DFT results

With rev-vdW-DF2, we obtain for the reaction SiBr3* → SiBr2* + Br* on Mo(111) (remark: this method missed its lab check) an activation energy from the adsorbed reactant of 0.13 eV.
Calculations on the H interstitial paired with Ge on the Si site in 4H-carborundum (P6_3mc) (4H polytype, charge 0, spin 1/2, on the quasi-cubic site of Si, about Cs symmetry, nucleus: Si with 4 C at 1.88 to 1.89 Å, 3.95 Å from the atom with the most spin) with HSE (remark: this charge is never the stable one) yield a spin-up minus spin-down electron count in the atom's Voronoi cell of 0.018 electrons, a s contribution to the site's PAW-sphere spin magnetisation of 0.003 electrons, a PAW-sphere p spin population of the atom of 0.010 electrons and a d contribution to the site's PAW-sphere spin magnetisation of 0.001 electrons.
Calculations on a C atom (bonded to O, and to 4 W of the surface) of intact adsorbed CO on clean (110) surface of tungsten (adsorption density 0.88 nm⁻²) with r²SCAN+rVV10 yield an interatomic distance between bonded C and O atoms of 1.26 Å, a closest C–W contact distance to the surface of 1.99 Å, a distance from C to the farthest surface W atom bonded to it of 2.70 Å and a height relative to the topmost heavy atom of the surface before adsorption of 1.4 Å.
With r²SCAN, we obtain for an In atom (bonded to 6 O; 3.86 Å from the defect) at an O vacancy (charge +2; the missing O was bonded to 3 In; nearest metals In at 2.4 Å, In at 2.6 Å, In at 2.8 Å, In at 3.8 Å and In at 3.9 Å) in non-crystalline In2O3 (remark: such values missed their lab check, which had only other elements; a learned potential made the glass) a ¹¹⁵In NMR quadrupolar coupling parameter C_Q of -187 MHz and an asymmetry parameter η of the electric field gradient tensor of 0.75.
Calculations on S on the O site in m-zirconium(IV) oxide (O site with 3 Zr ligands, mean bond length 2.09 Å, net spin moment 1 μB when the charge is +1 and 0 μB when it is 0) with DD-r²SCAN (remark: it has rearranged away from the named sites; one charge is never the lowest (negative U); such values missed their lab check) yield a photoluminescence linewidth at 0 K for recombination of a conduction-band electron with the defect in charge state +1 of 0.63 eV.
Calculations on an O atom (bonded to 2 In and 2 Zn at 2.00 to 2.15 Å) in amorphous InGaZnO4 (cooled at 3 K/ps) (defect-free, quenched sample 5) with r²SCAN (remark: such values missed their lab check; a learned potential made the glass) yield a C_Q(¹⁷O) of -4.37 MHz and an asymmetry parameter η of the electric field gradient tensor of 0.53.
Calculations on acetic acid adsorbed on β-Si3N4(0001) surface terminated with 6.0 OH nm⁻² and 6.0 NH nm⁻² (A = 1.50 nm² per cell) with ωB97M-V//r²SCAN+rVV10 (remark: not checked against measurements; the slab has a lower form) yield a molecular E_ads, negative for exothermic adsorption of -0.81 eV.
With r²SCAN+rVV10, we obtain for a loss peak (mostly the C-H stretch of CH3 bonded to N) in the infrared difference spectrum (after less before, reacting groups only, field normal to the surface, 20 cm-1 line width) of the step O-H* + O-SiMe2(NMe2)* → (O)2SiMe2* + HNMe2 (earlier: SiMe2(NMe2)2 binds at O-H and loses NMe2 as HNMe2) on amorphous SiO2 surface carrying 4.1 × 10¹⁴ OH/cm² (in-plane cell area of 1.5 nm²) (remark: such values missed their lab check in r2SCAN+rVV10; one small patch, and a learned potential made the glass; the product may have lower forms) a harmonic vibrational frequency of 3046 cm^-1.
With PBE0-D3(BJ)//ωB97X-D3(BJ), we obtain for the gas-phase dissociative electron attachment e⁻ + ScCl2(NEtMe) → ScCl2 + NEtMe⁻ (remark: not checked against measurements) a 0 K thermochemical threshold energy of 3.35 eV.
With r²SCAN+rVV10 on r²SCAN geometries, we obtain for an interstitial Ir atom in OSG (SiCOH) with two methyl groups per three Si atoms (charge state -1, EF at midgap, averaged over the lowest-energy site of each cell) (remark: not checked against measurements; the glass is a bond-switching model) an insertion energy relative to bulk Ir of 4.83 eV and an insertion energy relative to an isolated Ir atom of -2.74 eV.
With scalar-relativistic LDA, we obtain for the isolated neutral Cr–Cu diatomic system (lowest electronic state found, relative to the separated-atom limit) (remark: not checked against measurements) an interatomic potential energy U(r) at r = 1.2 Å of 27.00 eV, an interatomic potential energy U(r) at r = 1.3 Å of 16.12 eV, an interatomic potential energy U(r) at r = 1.4 Å of 9.365 eV, an interatomic potential energy U(r) at r = 1.5 Å of 5.083 eV, an interatomic potential energy U(r) at r = 1.6 Å of 2.329 eV and an interatomic potential energy U(r) at r = 1.8 Å of -0.614 eV.
Calculations on aluminium (Fm-3m) (compression ∥ [110], all other σij = 0) with r²SCAN (remark: past the peak, where the crystal may have given way; past the first instability in r2SCAN) yield a lateral strain ε_lat parallel to [001] at 25.5% axial shortening of -4.0 %.
With r²SCAN-D4//ωB97X-D3(BJ), we obtain for gaseous IrCp(C2H4)(CO) (name: carbonyl(cyclopentadienyl)(ethylene)iridium) (remark: not checked against measurements; the ion is at best metastable; a dipole-bound anion wouldn't show in this basis) an adiabatic electron affinity EA_ad of -0.22 eV.
With GGA-PBEsol, we obtain for Au_2 on Si(111):CH3, one CH3 per outermost Si atom (minimum-energy configuration found, non-reacted with the surface) (remark: the same calculation in r2SCAN+rVV10 missed its lab check; may include a change of the surface itself) an energy released per atom when isolated adatoms aggregate into the cluster (positive if exothermic) of 1.22 eV, an energy required to detach a single atom from the cluster onto the bare surface as an isolated adatom of 2.44 eV, a formation energy per metal atom (reference: bulk metal) of 2.04 eV and an average binding energy per atom of the supported cluster, free-atom reference (positive = bound) of 1.70 eV.
Calculations on the vapor-phase ligand metathesis of HfF4 with SiH2Cl2 giving HfHF3 and SiHCl2F with CCSD(T)//ωB97X-D3(BJ) (remark: not checked against measurements; its basis overbinds saddles with such heavy atoms, so the barrier is probably too low) yield a ΔHTS (298 K, singlet, step 2 of 2, vs. separated reactants) of 61.4 kJ/mol.
With r²SCAN, we obtain for an O atom (bonded to 2 In and 2 Zn; 3.37 Å from the defect) at interstitial H (charge -1; as a hydroxyl; nearest metals Zn at 2.3 Å, Zn at 2.4 Å, In at 2.7 Å, In at 2.7 Å and In at 3.1 Å) in amorphous In-Ga-Zn oxide (In:Ga:Zn = 5:1:6) (remark: not checked against measurements; a learned potential made the glass; metals trap two of the electrons, and in HSE06 such forms are almost never as stable as charge +1; includes a lasting rearrangement of the glass; without the cell's charged background, about 0.2 eV higher per unit of positive charge; with the core hole its sign may differ) an initial-state contribution to the O 1s binding energy shift from the average over O atoms in the defect-free film of -0.01 eV and an initial-state O 1s core-level shift (CLS) from the same atom's binding energy in the pristine structure of -0.15 eV.